Calculated properties

InGaSe2 (Pmm2), Ge substituting for Ga (site 2 of 2), 1 in 8 by r2SCAN+D3(BJ) → energy of substitution 1.75 eV